PBE gives ordered In₀.₅Ga₀.₅Te [I4/mcm] (pressure: 4 GPa, input structure: I4/mcm) an enthalpy relative to the I222 phase of -43.11 meV atom⁻¹.